Calculated properties

[r2SCAN meta-GGA] Nd1 O6 Ru1 Sr2 (Pc): density = 5.99 g/cm³, energy above competing phases = 36 meV/atom
[r2SCAN meta-GGA] Hf1 Si1 V1 (I4/mmm), non-spin-polarized: density = 8.99 g/cm³, cohesive energy = 6.00 eV/atom, states at Fermi level = 0.458 per eV per atom
[r2SCAN meta-GGA] InGaO3 II: density = 6.71 g/cm³, cohesive energy = 4.72 eV/atom
[r2SCAN meta-GGA] half-Heusler ScPdBi: density = 8.84 g/cm³, energy above competing phases = -143 meV/atom, cohesive energy = 4.38 eV/atom